Calculated properties

Q: What does r²SCAN+rVV10 give for ZnReSbO₇ in P-3?
A: The rigidity modulus is 31 GPa and the Young's modulus E is 79 GPa.

Q: What does r2SCAN give for copper nickel iron sulfide (Cu₂NiFeS₄) in P-42m?
A: The rigidity modulus is 28 GPa and the Young's modulus E is 76 GPa.

Task: estimate the LDA result for intermetallic Ir₂Pt₂Zn in R-3m.
Answer: rigidity modulus 119 GPa and Young's modulus E 317 GPa

Task: estimate the r2SCAN result for CoAlGeO5 in P-1.
Answer: rigidity modulus 110 GPa and Young's modulus E 273 GPa